First-principles data

Within r²SCAN, monoclinic Mg-Ag-In-Hg compound Mg$_4$Ag$_6$InHg (P2/m, no. 10) ((1,1) superlattice) is found to have a mean distance from In to its 8 nearest neighbours of 2.899 Å and a mean distance from Hg to its 8 nearest neighbours of 2.917 Å.